Computed values

When N atoms randomly occupying interstitial sites in W in Im-3m, #229 (defect-to-lattice-site ratio 12.0:100) is calculated with PBEsol, the typical N–N nearest-neighbor distance is 3.50 Å, the typical separation of N from its nearest W neighbour is 1.96 Å and the typical W–W nearest-neighbor distance is 2.63 Å.
When N atoms randomly occupying interstitial sites in ScAl3 in Pm-3m, #221 (defect-to-lattice-site ratio 2.9:100) is calculated with PBEsol, the typical N–N nearest-neighbor distance is 5.51 Å, the typical separation of N from its nearest Sc neighbour is 2.16 Å, the typical separation of N from its nearest Al neighbour is 2.01 Å, the typical Sc–Sc nearest-neighbor distance is 4.06 Å, the typical separation of Sc from its nearest Al neighbour is 2.86 Å and the typical Al–Al nearest-neighbor distance is 2.86 Å.
When amorphous solid Ta30Ti45N25 (amorphized by a melt-quench cycle) is calculated with PBEsol (remark: one sample is partly crystalline; a learned potential made the glass), the typical N–N nearest-neighbor distance is 2.87 Å, the typical separation between each N atom and its closest Ta atom is 2.11 Å, the typical separation between each N atom and its closest Ti atom is 2.02 Å, the typical Ta–Ta nearest-neighbor distance is 2.78 Å, the typical separation between each Ta atom and its closest Ti atom is 2.76 Å and the typical Ti–Ti nearest-neighbor distance is 2.71 Å.
When amorphous solid Ti54Si36N10 (amorphized by a melt-quench cycle) is calculated with PBEsol (remark: a learned potential made the glass), the typical N–N nearest-neighbor distance is 2.87 Å, the typical separation between each N atom and its closest Si atom is 3.08 Å, the typical separation between each N atom and its closest Ti atom is 2.01 Å, the typical Si–Si nearest-neighbor distance is 2.46 Å, the typical separation between each Si atom and its closest Ti atom is 2.50 Å and the typical Ti–Ti nearest-neighbor distance is 2.76 Å.
When N atoms randomly occupying interstitial sites in Ru in P63/mmc, #194 (defect-to-lattice-site ratio 6.2:100) is calculated with PBEsol, the typical N–N nearest-neighbor distance is 3.25 Å, the typical separation of N from its nearest Ru neighbour is 1.99 Å and the typical Ru–Ru nearest-neighbor distance is 2.59 Å.
When N atoms randomly occupying interstitial sites in Ir in Fm-3m, #225 (defect-to-lattice-site ratio 12.0:100) is calculated with PBEsol, the typical N–N nearest-neighbor distance is 3.06 Å, the typical separation of N from its nearest Ir neighbour is 1.93 Å and the typical Ir–Ir nearest-neighbor distance is 2.61 Å.
We ran PBEsol on N atoms randomly occupying interstitial sites in AlRh in Pm-3m, #221 (defect-to-lattice-site ratio 2.8:100) and found that its typical N–N nearest-neighbor distance is 4.43 Å, its typical separation of N from its nearest Al neighbour is 1.80 Å, its typical separation of N from its nearest Rh neighbour is 2.10 Å, its typical Al–Al nearest-neighbor distance is 2.95 Å, its typical separation of Al from its nearest Rh neighbour is 2.54 Å and its typical Rh–Rh nearest-neighbor distance is 2.95 Å.
When N atoms randomly occupying interstitial sites in AlIr in Pm-3m, #221 (2.8 per 100 lattice sites, initial site selected by a machine-learning potential) is calculated with PBEsol (remark: the interstitials may not be on their most stable site; many interstitials left their starting site), the typical N–N nearest-neighbor distance is 3.85 Å, the typical separation of N from its nearest Al neighbour is 1.86 Å, the typical separation of N from its nearest Ir neighbour is 1.99 Å, the typical Al–Al nearest-neighbor distance is 2.94 Å, the typical separation of Al from its nearest Ir neighbour is 2.54 Å and the typical Ir–Ir nearest-neighbor distance is 2.96 Å.